Calculated properties

When WZrO<sub>5</sub> (I4mm, tetragonal) is calculated with PBE (remark: doubtful), the direction-averaged hole mass m<sub>h</sub> (harmonic mean) is 1.553 m_e.
When AlScYN<sub>3</sub> (Cm, monoclinic) (uniaxial strain ∥ [010]: +2%) is calculated with PBEsol, the direction-averaged hole mass m<sub>h</sub> (harmonic mean) is 0.424 m_e, the total energy per atom referenced to zero strain is 3.918 meV atom⁻¹ and the applied uniaxial stress (σ > 0 for tension) is 5.604 GPa.
We ran PBEsol on ScInN2 (P3m1) (remark: doubtful) and found that its direction-averaged hole mass m<sub>h</sub> (harmonic mean) is 0.583 m_e.
We ran r2SCAN+rVV10 on ordered Hf<sub>0.5</sub>Zr<sub>0.5</sub>S<sub>2</sub> (P3m1, trigonal) and found that its direction-averaged hole mass m<sub>h</sub> (harmonic mean) is 0.815 m_e.
We ran PBE on Ga5P3As2 (R3m) (+1.2% biaxial strain in the (0001) plane) and found that its direction-averaged hole mass m<sub>h</sub> (harmonic mean) is 0.124 m_e, its total energy per atom referenced to zero strain is 3.179 meV atom⁻¹ and its mean in-plane normal stress in the tension-positive convention is 1.891 GPa.
When RbOH (P2<sub>1</sub>/m, monoclinic) (under biaxial strain of +1.5% in the (010) plane) is calculated with PBEsol (remark: doubtful), the direction-averaged hole mass m<sub>h</sub> (harmonic mean) is 1.894 m_e.
We ran r2SCAN on otavite (CdCO3) (R-3c) (+1.5% biaxial strain in the (10-10) plane) and found that its direction-averaged hole mass m<sub>h</sub> (harmonic mean) is 1.634 m_e, its total energy per atom referenced to zero strain is 1.875 meV atom⁻¹ and its mean in-plane normal stress in the tension-positive convention is 1.958 GPa.
We ran rev-vdW-DF2 on ordered SnS<sub>0.5</sub>Se<sub>0.5</sub> (Pmn2<sub>1</sub>, orthorhombic) and found that its direction-averaged hole mass m<sub>h</sub> (harmonic mean) is 0.245 m_e.
When Sr<sub>2</sub>OSe (R-3m, rhombohedral) is calculated with PBE, the direction-averaged hole mass m<sub>h</sub> (harmonic mean) is 0.532 m_e.
We ran r2SCAN on ordered BeTe<sub>0.25</sub>Se<sub>0.75</sub> (P-43m, cubic) and found that its direction-averaged hole mass m<sub>h</sub> (harmonic mean) is 0.341 m_e.
We ran SCAN on Sc<sub>4</sub>In<sub>2</sub>BN<sub>7</sub> (Imm2, orthorhombic) (remark: doubtful) and found that its direction-averaged hole mass m<sub>h</sub> (harmonic mean) is 1.161 m_e.
When CdPbSe<sub>2</sub> (R-3m, rhombohedral) (under biaxial strain of +1.5% in the (0001) plane) is calculated with PBEsol (remark: doubtful: the gap is so narrow that the bands may be inverted), the direction-averaged hole mass m<sub>h</sub> (harmonic mean) is 0.264 m_e.
When Cs2NaAlCl6 (Fm-3m) (-3% biaxial strain in the (001) plane) is calculated with GLLB-SC (remark: doubtful), the direction-averaged hole mass m<sub>h</sub> (harmonic mean) is 1.701 m_e.
We ran PBE on ordered In<sub>1.5</sub>Al<sub>0.5</sub>O<sub>3</sub> (R3, rhombohedral) and found that its direction-averaged hole mass m<sub>h</sub> (harmonic mean) is 2.424 m_e.
We ran vdW-DF-cx on CrPO<sub>5</sub> (P4/n, tetragonal) (remark: doubtful) and found that its direction-averaged hole mass m<sub>h</sub> (harmonic mean) is 5.774 m_e.
We ran LDA on La<sub>2</sub>O<sub>2</sub>Se (P-3m1, trigonal) (uniaxial strain ∥ [0001]: -2%) and found that its direction-averaged hole mass m<sub>h</sub> (harmonic mean) is 1.042 m_e.
We ran PBE on InAlNa<sub>2</sub>Si<sub>4</sub>O<sub>12</sub> (C2, monoclinic) (ε<sub>biax</sub> = +2.4% in the (001) plane, all other strains zero) and found that its direction-averaged hole mass m<sub>h</sub> (harmonic mean) is 3.425 m_e, its total energy per atom referenced to zero strain is 7.623 meV atom⁻¹ and its mean in-plane normal stress in the tension-positive convention is 4.483 GPa.
We ran r2SCAN+rVV10 on SnHfPb<sub>2</sub>O<sub>6</sub> (P4/mmm, tetragonal) (remark: doubtful) and found that its direction-averaged hole mass m<sub>h</sub> (harmonic mean) is 1.614 m_e.
When VBiSr<sub>2</sub>O<sub>6</sub> (I4/m, tetragonal) is calculated with PBE, the direction-averaged hole mass m<sub>h</sub> (harmonic mean) is 0.339 m_e.
When Al4P2AsSb (Cm) is calculated with LDA, the direction-averaged hole mass m<sub>h</sub> (harmonic mean) is 0.243 m_e.
We ran PW91 on KAsO<sub>2</sub> (R-3m, rhombohedral) and found that its direction-averaged hole mass m<sub>h</sub> (harmonic mean) is 1.984 m_e.
When HgMnPb<sub>2</sub>O<sub>4</sub> (P4/mmm, tetragonal) (2.5 GPa) is calculated with PBE, the direction-averaged hole mass m<sub>h</sub> (harmonic mean) is 0.303 m_e and the largest local spin magnetic moment μ<sub>spin</sub> is 2.544 Bohr magnetons.
We ran PBE on AlTaO4 (C2/m) (-1.5% uniaxial strain along [010]) and found that its direction-averaged hole mass m<sub>h</sub> (harmonic mean) is 2.829 m_e, its total energy per atom referenced to zero strain is 2.533 meV atom⁻¹ and its applied uniaxial stress (σ > 0 for tension) is -4.277 GPa.
We ran GLLB-SC on 3C-SiC (F-43m) (+3% uniaxial strain along [110], other dimensions held) and found that its direction-averaged hole mass m<sub>h</sub> (harmonic mean) is 0.440 m_e. Experiment gives unstrained SiC (3C, F-43m) a hole mass of 0.45 m_e.
We ran GLLB-SC on Zn<sub>2</sub>Cd<sub>2</sub>S<sub>3</sub>Se (P3m1, trigonal) (fixed Mg<sub>2</sub>Zn<sub>2</sub>S<sub>3</sub>Se cell) and found that its direction-averaged hole mass m<sub>h</sub> (harmonic mean) is 0.419 m_e.
We ran LDA on ScLaO<sub>3</sub> (C2/m, monoclinic) (3 GPa) (remark: doubtful) and found that its direction-averaged hole mass m<sub>h</sub> (harmonic mean) is 1.792 m_e.
We ran GLLB-SC on cubic double perovskite WZnBa<sub>2</sub>O<sub>6</sub> and found that its direction-averaged hole mass m<sub>h</sub> (harmonic mean) is 0.903 m_e.
When a two-dimensional structure of SnS<sub>2</sub> (in-plane strain: +1%, biaxial) is calculated with PBE, the direction-averaged hole mass m<sub>h</sub> (harmonic mean) is 0.489 m_e, the total energy per atom referenced to zero strain is 2.017 meV atom⁻¹ and the avg. in-plane σ<sub>2D</sub> (tension > 0) is 0.841 N/m.
We ran PBEsol on ordered W<sub>0.75</sub>Mo<sub>0.25</sub>Se<sub>2</sub> (Pmm2, orthorhombic) (1.5 GPa) and found that its direction-averaged hole mass m<sub>h</sub> (harmonic mean) is 0.793 m_e.
When α-Li<sub>2</sub>O (6 GPa) is calculated with GLLB-SC, the direction-averaged hole mass m<sub>h</sub> (harmonic mean) is 1.853 m_e.
When TiHfMg<sub>2</sub>O<sub>6</sub> (I4mm, tetragonal) is calculated with PBEsol (remark: doubtful), the direction-averaged hole mass m<sub>h</sub> (harmonic mean) is 2.321 m_e.
We ran r2SCAN on CsRbPtCl6 (F-43m) (at 8 GPa) and found that its direction-averaged hole mass m<sub>h</sub> (harmonic mean) is 2.418 m_e.